First-principles data

formula, space group, system, functional, result
Cu2 In1 O4 Sc1, P-3m1, (11-20) in-plane biaxial strain of +0.75%, PBE, "E_strain 1.177 meV per atom; average in-plane normal stress (+ tensile, − compressive) 2.046 GPa"
Ni3O4 spinel, -, "+3% biaxial strain parallel to (001), zero out-of-plane strain", PET-OMat-S (machine-learned potential), "E_strain 15.11 meV per atom; average in-plane normal stress (+ tensile, − compressive) 7.612 GPa"
Te2 W1, -, "two-dimensional (2D) nanosheet, uniaxially strained in-plane by +0.8%, normal to a shortest lattice vector", Stillinger-Weber (force field), "E_strain 0.612 meV per atom; in-plane uniaxial stress (+ tensile, − compressive) 0.663 N/m"
Ba2 O1 Pb1 Sr1, P4/mmm, "+3.6% biaxial strain parallel to (001), zero out-of-plane strain", PET-MAD-S 1.6 (machine-learned potential), "E_strain 21.92 meV per atom; average in-plane normal stress (+ tensile, − compressive) 2.877 GPa"